Calculated properties

Crystal; Space group; Functional; r2SCAN logarithmically averaged phonon energy ħω_log [meV]; λ_L (clean limit) [nm]; Clean-limit coherence length (r2SCAN) [nm]; Relative width of the superconducting gap distribution on the Fermi surface (r2SCAN functional) [%]; λ⟨ω²⟩ (r2SCAN) [meV²]
ZrMoGe; Cmce, #64; r2SCAN meta-GGA; 14.3; 72; 53; 78; 248